Simulation summary

Formula & Case & Theory & Remark & a$_{iso}$(⁹¹Zr) [MHz] \\
\hline
baddeleyite (zirconia) & (Ge$_{Zr}$–Mg$_{Zr}$) defect complex, charge -1, spin 1/2, about C1 symmetry, nucleus: Zr with 7 O at 2.01 to 2.33 Å, 2.16 Å from the atom with the most spin & PBEsol on HSE06 geometries & this charge is never the stable one; the isotropic part is numerically unsure by about 3 MHz; the isotropic part lacks core polarization & 9.65 \\